First-principles data

NbFeRu2 [P4/mmm] by r²SCAN → rms Fermi velocity 4.96 10⁵ m/s
BaSr3Pt2 [R3m] by PBEsol → ρ_calc 5.73 g/cm³, DOS(E_F) 0.37 per eV per atom
Li3Cu2In5O10 [R-3m] by r²SCAN → high-frequency dielectric constant ε_∞ (r2SCAN) 4.34
LiInSb [F-43m] by LDA → ρ_calc 5.16 g/cm³, DOS(E_F) 0.85 per eV per atom
CsNaSe [P4/nmm] by r²SCAN+rVV10 → formation energy per atom -1.34 eV atom⁻¹
TcIr3PtBe3 [I4/mmm] by r²SCAN → atomic volume 11.7 Å3/atom
Sn4Sb2Se [R-3m] by vdW-DF-cx → formation energy per atom -0.13 eV atom⁻¹
CsNa2Ag3Sb2 [R-3m] by HSE06 → calculated direct band gap 0.96 eV
Li2PdP2 [I4_1/amd] by PBEsol → atomic volume 13.8 Å3/atom
NaBeP [P6_3/mmc] by r²SCAN+rVV10 (remark: without LO-TO splitting) → highest Γ-point phonon frequency 657 cm⁻¹
ReBO4 [I4_1/amd] by r²SCAN → atomic volume 8.8 Å3/atom
La2CoAlO6 [R-3] by r²SCAN+U (remark: without LO-TO splitting) → highest Γ-point phonon frequency 761 cm⁻¹
KRu2P2 [I4/mmm] by r²SCAN → ρ_calc 5.00 g/cm³, E_hull (compound itself excluded from the hull) -84 meV atom⁻¹, cohesive energy (E_coh) 4.78 eV atom⁻¹, DOS(E_F) 0.42 per eV per atom
BaSrHf2O6 [Cmcm] by r²SCAN → static ε_r 37.4
Y2SnCl2 [R-3m] by r²SCAN+rVV10 → magnetic moment 0.00 μB per atom
Heusler YAu2In by r²SCAN with the coupling to phonons → electronic specific heat coefficient γ calculated with r2SCAN 6.25 mJ/(mol K²)
KInGeTe4 [I-4] by r²SCAN+rVV10 → calculated E_gap 1.08 eV
antiperovskite Sc3InN [Pm-3m] by PBEsol, harmonic → lowest Γ-point optical phonon frequency (PBEsol, negative if imaginary) 153 cm⁻¹, ω_max(Γ) (PBEsol, no NAC) 488 cm⁻¹, lowest cell-doubling zone-boundary phonon frequency from PBEsol (imaginary frequencies given as negative) 111 cm⁻¹, largest imaginary phonon frequency from PBEsol (shown as negative, 0 if none) 0 cm⁻¹, highest phonon frequency calculated with PBEsol 494 cm⁻¹, ⟨ω_ph⟩ from PBEsol 250 cm⁻¹
NaBiCl4 [P-1] by r²SCAN, of the electrons alone, at long wavelengths → refractive index 1.905, n_max − n_min 0.176
CuCrS2 [R3m] by r²SCAN → magnetic moment 0.00 μB per atom
GaAlAs2 [R3m] by r²SCAN+rVV10 → static ε_r 11.6
LiAl7 [Fm-3m] by linear response in PBEsol → total EPC strength 0.42
Ti2CCl2 MXene by r²SCAN → calculated E_gap 0.00 eV
Lu3H [R3m] by PBE → maximum local magnetic moment 0.25 μB, magnetization 0.09 T, abs(P(E_F)) 3 %, E(lowest non-FM order) − E(FM) 2 meV per magnetic atom